Computed values

Formula, Symmetry, System, Method, Remark, Density of states within about 0.2 eV of the Fermi level [states/eV per atom]
TaW2, Fmmm, "(100) surface, 6.4 Å film", PBEsol, doubtful: the cell's symmetry or starting geometry may have kept it from a lower structure, 1.254
1T-tantalum(IV) sulfide, P-3m1, "2D slab, 2 layers", rev-vdW-DF2, -, 0.513
tetragonal Zr3Si2(100) surface, P4/mbm, 10.7 Å film, r2SCAN, -, 0.887
orthorhombic CoPdAs(010) surface, Pnma, 7.4 Å film, PBEsol, -, 0.735